compound  space group  case  method  remark  result
amorphous InGaZnO4 quenched at 270 K/ps  -  In atom (neighbours O at 2.05, 2.07, 2.17, 2.24 and 2.26 Å; nearest metal Ga at 3.11 Å; 2.27 Å from the defect) at an O vacancy (charge +2; the missing O was bonded to 3 In; nearest metals In at 2.3 Å, In at 2.5 Å, In at 2.7 Å, In at 3.2 Å and Ga at 3.5 Å)  r²SCAN ΔSCF  not checked against measurements; a learned potential made the glass; without the cell's charged background, about 0.2 eV higher per unit of positive charge  XPS chemical shift ΔEb of the In 3d level relative to its mean in the defect-free film 0.02 eV
CH3CCH(ads) → CH2CCH(ads) + H(ads) on Si-terminated NiSi2(111)  -  -  rev-vdW-DF2  -  TS C···H distance (bond cleavage) 1.68 Å; imaginary frequency of the transition state (magnitude, rigid slab) 924 cm-1; transition-state net Bader charge of the adsorbate -1.81 e; ZPE correction to Ea,fwd -0.16 eV
gas-phase elimination of atomic iodine from SiF2I2⁺ yielding SiF2I⁺  -  -  ωB97M-V//ωB97X-D3(BJ)  not checked against measurements  E_diss at 0 K 1.39 eV
Al3Sc (scandium trialuminide)  Pm-3m  one F atom captured by the Al monovacancy, fluorine with 1 Al and 2 Sc in its coordination shell  DFT-r2SCAN  not checked against measurements  interstitial F–vacancy binding energy without zero-point correction (positive = attractive) 1.21 eV; binding energy Eb between the vacancy and the F interstitial (zero-point vibrations included, positive if binding is favourable) 1.21 eV
H-covered 4H-SiC(000-1)  -  reaction SiH2Cl2(g) + H* → SiH2Cl* + HCl(g) (exchange with a surface group; the two bonds swap partners) at a surface C atom, 0.98 nm² cell  RPBE//r²SCAN+rVV10  not checked against measurements  ΔE_ads of the pre-reaction complex (negative when bound) 0.14 eV; ΔE from infinitely separated reactants to infinitely separated products 1.02 eV; energy of the adsorbed products relative to the separated reactants, prior to desorption 1.01 eV; desorption energy of the gas-phase product 0.01 eV
gaseous Nb(NtBu)(OH)  -  name: (tert-butylimido)(hydroxo)niobium  r²SCAN-D4//ωB97X-D3(BJ)  the singlet is spin-contaminated, so the true gap may differ much; a ground state's spin is unsure  singlet–triplet electronic energy gap (ES − ET) 0.13 eV
6-cation-layer rutile (P42/mnm) TiO2(101) slab in vacuum  -  2×1 in-plane cell, uptake of 2 NH3 per face per 50 Å²  one-shot HSE06 on r²SCAN+rVV10 orbitals and geometries  this method missed its lab check; sensitive to the arrangement of H; the k-mesh can miss a band edge  ionization energy from the bulk VBM averaged over both surfaces 5.31 eV
a shorted capacitor of wurtzite Al0.67Sc0.33N (0001) between Si-ended CoSi2(111) electrodes  -  8 cation planes thick, ordered alloy with zigzag chains of the rarer cation, fluorite-type CoSi2 strained to fit the film, abrupt single-domain model  PBEsol with a finer k-mesh on r²SCAN+rVV10 geometries  the same calculation in r2SCAN+rVV10 missed its lab check; an electrode reconstructed; includes any change in the interface's bonding  n-type Schottky barrier for P away from the electrode relative to P toward it -0.16 eV
isolated neutral Xe–La diatomic system  -  for the lowest-energy unrestricted determinant found  scalar-relativistic r²SCAN  -  S² expectation value at an internuclear distance of 2.4 Å 1.47; S² expectation value at an internuclear distance of 2.6 Å 1.51; S² expectation value at an internuclear distance of 2.8 Å 1.55; S² expectation value at an internuclear distance of 3 Å 3.76; S² expectation value at an internuclear distance of 3.25 Å 3.75; S² expectation value at an internuclear distance of 3.5 Å 3.75
H_i in a-In-Ga-Zn-O (In:Ga:Zn = 2:3:1)  -  charge -1, with H bonded to Zn at 1.67 Å, Ga at 2.04 Å, In at 2.17 Å, In at 2.32 Å, and 2.40 Å from the nearest O  DFT-r2SCAN  a learned potential made the glass; this method's wavenumbers just missed their lab check  highest harmonic wavenumber of H 1457 cm-1; Bader net charge on hydrogen -0.50 e
C (carbon)  Fd-3m  C primary knock-on atom (PKA), E_PKA = 32.6 eV, single run, coordination 4 C, 184-atom box, 0 K, recoil angle ≈3° to [-1-1-1] and 69° to a PKA-to-neighbor bond vector, impact parameter b = 0.2 Å for C 4.6 Å ahead  PBEsol on r²SCAN geometries  not checked against measurements; run without spin, though a magnetic state lies lower  stored energy of the relaxed damage 17.49 eV
zinc-blende GeSi  -  N in an interstitial position (N(i)), ordered approximant, net defect charge -1 e, 1×10²⁶ defects/m³, e-ph scattering omitted  HSE06 (partly with r²SCAN force constants) + T-matrix and Boltzmann transport  the same calculation in r2SCAN missed its lab check on dopants that give free carriers; from a small supercell, whose images affect the defect strongly; the real, disordered material conducts heat much less well  ⟨τph-def⁻¹⟩ at 0.5 THz (IFC perturbation only) 0.025 ns⁻¹; ⟨τph-def⁻¹⟩ at 1 THz (IFC perturbation only) 0.46 ns⁻¹; ⟨τph-def⁻¹⟩ at 1.5 THz (IFC perturbation only) 3.5 ns⁻¹; ⟨τph-def⁻¹⟩ at 2 THz (IFC perturbation only) 27 ns⁻¹; ⟨τph-def⁻¹⟩ at 3 THz (IFC perturbation only) 70 ns⁻¹; ⟨τph-def⁻¹⟩ at 4 THz (IFC perturbation only) 57 ns⁻¹
chd adsorbed on Ir(111) precovered with 11.6 F per nm²  -  1.03 nm² cell, chd: 1,3-cyclohexadiene  optB88-vdW//rev-vdW-DF2  the same calculation in rev-vdW-DF2 missed its lab check on clean surfaces  chemisorption or physisorption energy (negative if bound) -3.01 eV; change in E_ads with respect to the pristine surface (positive = less strongly bound) -0.62 eV
SiCl2CH3* → CH3* + SiCl2* step on the Si-terminated IrSi(011) surface, indexed with b < a < c  -  -  rev-vdW-DF2  this method missed its lab check  barrier height from the adsorbed reactant to the transition state 0.95 eV
aqueous-phase reaction between HCl and InCl2(NH2)(H2O) forming NH3 and InCl3(H2O)  -  1 M undissociated species in pure water, implicit solvent only  r²SCAN-D4/SMD//B3LYP-D4  checked against only a few measurements  ΔG at 25 °C -36.3 kJ/mol
the reaction RuCp2* + O* → Ru(cyclo[CCHCHCHCH])(Cp)* + OH* on Ru(0001) precovered with 5.0 O per nm²  -  1.59 nm² cell  optB88-vdW//rev-vdW-DF2  the same calculation in rev-vdW-DF2 missed its lab check on clean surfaces' barriers; the clean surface was searched harder than the layer; only an estimate, as no saddle converged; the clean surface's cell may differ in width  transition-state destabilisation relative to the clean surface, both energies referenced to the gas (positive = less stable) 0.70 eV
the gas-phase reaction NH3 + Si(OCH3)(OSiH3)3 → CH3OH + Si(NH2)(OSiH3)3  -  second reactant: a molecular model of a methoxy group; surface modeled: silica  ωB97X-D3(BJ)  -  H–O internuclear separation for the new bond in the first-listed product 0.96 Å; MBO(H–O) for the new bond in the first product 0.98; Si–N internuclear separation for the new bond in the second-listed product 1.70 Å; Si–N Mayer bond order in the second product (new bond) 1.31; Hirshfeld charge of the reaction-site Si atom in the second product 0.58 e
gas-phase formation of TiClI3 and SiCl3I from TiI4 and SiCl4 via ligand exchange  -  -  transition-state theory with Eckart tunneling on ωB97M-V//ωB97X-D3(BJ)  not checked against measurements  log₁₀ reaction probability per collision (100 °C, high-pressure limit) -23.0; log₁₀ reaction probability per collision (200 °C, high-pressure limit) -19.2; log₁₀ reaction probability per collision (300 °C, high-pressure limit) -16.7; log₁₀ reaction probability per collision (400 °C, high-pressure limit) -15.0
gas-phase formation of WO2ClI and HCl from WO2Cl2 and HI by protonolysis  -  -  ωB97X-D3(BJ)  -  ΔrS(298 K, 1 bar) 4.1 J/(mol K); ZPE contribution to the enthalpy of reaction 2.0 kJ/mol
amorphous In-Ga-Zn oxide (In:Ga:Zn = 2:2:1)  -  Ga atom (bonded to 4 O; 3.96 Å from the defect) at interstitial H (charge +1; as a hydroxyl; nearest metals Ga at 2.3 Å, Ga at 2.3 Å, Zn at 2.4 Å, Zn at 2.5 Å and In at 2.6 Å)  DFT-r2SCAN  not checked against measurements; a learned potential made the glass; includes a lasting rearrangement of the glass; without the cell's charged background, about 0.2 eV higher per unit of positive charge; with the core hole its sign may differ  initial-state Ga 1s core-level binding energy shift relative to the Ga average in the defect-free film -0.20 eV; change in the atom's initial-state Ga 1s binding energy on introducing the defect -0.05 eV
the aqueous oxidation of the Si-B bond of SiH2(OH)-BH3⁻ (a cluster model of boron-doped silicon) by HO2⁻  -  3 further explicit waters, etchant at 1 mol/L, one-step oxidation  r²SCAN-D4/SMD//B3LYP-D4  this method missed its lab check; the change with temperature is unreliable; continuum solvation is poor at so high a charge  log10(k_Eyring/s⁻¹) per bond at 80 °C with 1 mol/L etchant 4.7
monoclinic hafnium oxide  P21/c  O monovacancy complexed with an O monovacancy (V(O)–V(O)), q = -1, S = 1/2, 4-fold and 4-fold coordinated O sites with mean Hf–O distances of 2.20 and 2.20 Å, approximate Ci symmetry  r²SCAN on HSE06 geometries  -  total hafnium spin population 0.75 electrons; total oxygen spin population 0.25 electrons
MgO  Fm-3m  Sn on Mg's site, neutral, 1e20 defects/cm³  HSE06 (partly with r²SCAN force constants) + T-matrix and Boltzmann transport  the same calculation in r2SCAN missed its lab check  relative decrease in lattice thermal conductivity κL at room temperature 34 %; increase in thermal resistivity at room temperature 9.3 m K/kW
layered hexagonal (held flat) ZnO with Cd on 25% of the cation sites  -  stress-free, one quasi-random Zn36Cd12O48 cell  r²SCAN+rVV10  not checked against measurements  E − Ewz 93.7 meV per formula unit